{"compound": "NaBeSb", "space_group": "P6₃/mmc, No. 194", "system": "Se_Sb center, 1/8 substitution", "method": "DFT-r2SCAN", "lattice constant a [Å]": 4.114, "lattice constant c [Å]": 9.332, "mean distance from the doped site to its 3 nearest neighbours [Å]": 2.315, "change in volume per atom [%]": -1.552}
{"compound": "BaTiF₆ (barium hexafluorotitanate)", "space_group": "R3̄m, No. 166", "system": "(112̄0)-oriented surface, t_film = 7.4 Å", "method": "HISS+SOC", "remark": "doubtful: it includes the strain energy of another functional's geometry", "surface energy [J/m2]": 0.18}
{"compound": "ZrCoGe", "space_group": "Pnma, No. 62", "system": "(001)-oriented surface, t_film = 3.6 Å", "method": "DFT (LDA)", "calculated band gap [eV]": 0.00}
{"compound": "Sc₂ZrAlC", "space_group": "P4/mmm, No. 123", "system": "B_C center, 1/6 substitution", "method": "DFT (LDA)", "density of states within about 0.4 eV of the Fermi level [states/eV per atom]": 0.405}
{"compound": "In₃Ga₂AsNSb₃", "space_group": "P1, No. 1", "method": "N12", "formation energy [eV/atom]": -0.01}
{"compound": "NbMo", "system": "(110) film, about 9 Å thick, with W for the outermost Nb", "method": "DFT-r2SCAN", "work function [eV]": 4.58}
{"compound": "Ga₂AlPAs₂", "space_group": "Imm2, No. 44", "method": "HLE16", "calculated smallest direct gap [eV]": 1.612}
{"compound": "WMoO6", "space_group": "Pm", "system": "sheet, 2 layers", "method": "DFT (LDA)", "remark": "doubtful", "ionization potential [eV]": 7.99}
{"compound": "SrSeO4", "space_group": "P21/c", "method": "DFT-HSE06", "shortest distance between two atoms [Å]": 1.630}
{"compound": "tetragonal silver gallium sulfide", "system": "Te_Ag center, with 25% tellurium", "method": "SOGGA11", "remark": "doubtful: the moment doesn't fit the electron count, so bands are partly filled on this k-mesh", "net spin moment of the cell [μB]": 0.613, "largest spin moment on one atom [μB]": 0.176}
{"compound": "NiGaAlO₄", "space_group": "Imma, No. 74", "method": "evGW0@r2SCAN", "remark": "not the ground state", "calculated widest gap near the Fermi level [eV]": 4.163, "calculated gap between filled and empty levels [eV]": 4.163}
{"compound": "Hf3ZrC3N", "space_group": "Cm", "system": "neutral N vacancy (next to 3 Hf and 3 Zr), 48-atom cell", "method": "r2SCAN+SOC", "density of states within about 0.4 eV of the Fermi level [states/eV per atom]": 0.155}